Computed values

Calculations on orthorhombic BaCaMo4O8 (Amm2) (+1.2% uniaxial strain along [001]) with PET-OMat-S (machine-learned potential) (remark: doubtful: it relaxed to a cell whose proportions differ from the given one's by over 8%; without LO-TO splitting) yield a highest zone-center phonon frequency of 585 cm-1.